When YNi [Cmcm] is calculated with MS-B86bl, the N(E) within ~0.2 eV of E_F is 0.736 states/eV per atom and the average v_F is 3.771 10⁵ m/s. When Sc2GaN3 [P2/m] is calculated with PBEsol, the crystallographic density D_x is 5.216 g/cm3, the mean distance to the closest neighbouring atom is 2.170 Å, the cell length a is 5.420 Å, the b is 3.114 Å, the c-axis length is 7.608 Å and the angle between the a and c axes of the conventional cell is 90.70 degrees. We ran PBEsol+D3(BJ) on BeCu2SnSe3S [P1] (remark: doubtful: it includes the strain energy of another functional's geometry) and found that its formation energy referenced to the I-4 phases of BeCu2SnSe4 and BeCu2SnS4 is 1.922 meV per atom. When Sc2InN3 [I4/mmm] (at 5 GPa) is calculated with PBEsol, the volume per atom is 11.4 Å3/atom. We ran PBEsol on KNa2Au3P2 [R-3m] (+3% shear strain between [1-100] and [0001]) (remark: without LO-TO splitting) and found that its highest-frequency Γ mode without LO–TO splitting is 357 cm^-1. We ran LDA on Zn2PbSeS3 [Cm] and found that its volume per atom is 22.1 Å3/atom. When Ba2LaRuO6 [R-3] (-2% uniaxial strain along [11-20]) is calculated with HSE06 (remark: not the ground state), the computed bandgap is 2.21 eV. When Mg2CdZn2S5 [R3m] is calculated with PET-OMat-S (machine-learned potential), the B_0 is 59 GPa. When MgZn5S3Se3 [P3m1] (+2.4% biaxial strain in the (0001) plane, other dimensions held) is calculated with r2SCAN, the mean distance to the closest neighbouring atom is 2.408 Å, the shortest Mg–neighbor distance in the first coordination shell is 2.459 Å and the longest Mg–neighbour distance in the first coordination sphere is 2.616 Å. When InSb2O4Br [P4/mmm] is calculated with HSE06, the volume per atom is 15.7 Å3/atom. We ran PBEsol on Mg2HgZnS4 [P3m1] and found that its m_e* is 0.17 m₀. We ran TM on Fr2WOCl5 [I4mm] and found that its volume per atom is 29.3 Å3/atom. We ran HSE06 on Mg3Pd3In [R-3m] and found that its N(E) within ~0.2 eV of E_F is 0.296 states/eV per atom. When Pb3GeS3Se [Pmmm] is calculated with r2SCAN, the computed bandgap is 0.15 eV. When 1T-vanadium diselenide is calculated with r2SCAN+rVV10, the volume per atom is 20.5 Å3/atom. We ran M06-2X on GeSi7 [Pmm2] and found that its computed bandgap is 2.93 eV. When NbVC [I-42d] is calculated with mBEEF (remark: doubtful: it includes the strain energy of another functional's geometry), the formation enthalpy is -0.42 eV/atom. We ran r2SCAN on BiGaSO6 [P312] and found that its crystallographic density D_x is 6.659 g/cm3, its mean distance to the closest neighbouring atom is 1.790 Å, its cell length a is 4.878 Å, its c-axis length is 4.922 Å and its mean bond length between the S site and its 6 nearest neighbours is 1.684 Å. When r-boron nitride [R3m] (+1% biaxial strain in the (0001) plane) is calculated with GFN1-xTB (tight binding), the strain energy is 6.031 meV per atom and the ⟨σ_∥⟩ (tension positive) is 10.22 GPa. We ran PBEsol on Sc2Co3Ir3B4 [Cmmm] and found that its polycrystalline transverse sound velocity is 3.451 km/s and its θ_D from the mean sound velocity is 508.2 K. We ran AM05+SOC on NbRu2Ti [Fm-3m] and found that its formation enthalpy is -0.45 eV/atom. We ran GW (G0W0@r2SCAN) on AlB4N5 [I-4m2] and found that its computed bandgap is 4.83 eV. When Mg2Al2S3Te2 [P-3m1] (at 3 GPa) is calculated with r2SCAN+D4, the volume per atom is 22.4 Å3/atom. When W2Ta2C3 [C2/m] is calculated with r2SCAN, the N(E) within ~0.2 eV of E_F is 0.303 states/eV per atom. When Ti4C2GeSn [P-6m2] is calculated with SevenNet-l3i5 (machine-learned potential), the elastic tensor component C44 is 54.23 GPa, the Poisson's ratio (Voigt–Reuss–Hill average) is 0.292, the longitudinal acoustic velocity (polycrystalline average) is 6.034 km/s, the polycrystalline transverse sound velocity is 3.272 km/s and the θ_D from the mean sound velocity is 448.4 K. We ran PET-MAD-S 1.6 (machine-learned potential) on stannite-type CuZn2InS4 (+1.6% uniaxial strain along [110]) (remark: without LO-TO splitting) and found that its highest-frequency Γ mode without LO–TO splitting is 325 cm^-1. We ran AM05 on Al3NAs2 [I-4m2] (-0.75% uniaxial strain along [110]) and found that its computed bandgap is 0.18 eV. We ran HISS on Hf2TaN [Cmmm] and found that its computed bandgap is 0.00 eV. When ZnSnF6 (zinc hexafluorostannate) [R-3] is calculated with r2SCAN (remark: without LO-TO splitting), the highest-frequency Γ mode without LO–TO splitting is 617 cm^-1. When W2Mo3 [R-3m] is calculated with HSE06, the volume per atom is 15.6 Å3/atom. We ran r2SCAN on orthorhombic cadmium stannate (+2.4% biaxial strain in the (100) plane) and found that its strain energy is 10.60 meV per atom and its ⟨σ_∥⟩ (tension positive) is 5.374 GPa. When NaLaSe2 [R-3m] is calculated with PBEsol, the minimum optical phonon frequency ω_min at the Γ point (imaginary modes negative) is 109.1 cm^-1, the lattice thermal conductivity (κ_xx + κ_yy + κ_zz)/3 at 300 K is 2.816 W/mK, the phonon thermal conductivity κ_ph in the plane normal to c at 300 K is 3.594 W/mK, the c-axis lattice thermal conductivity at 300 K is 1.260 W/mK and the average κ_L at 300 K (isotopically pure) is 2.849 W/mK.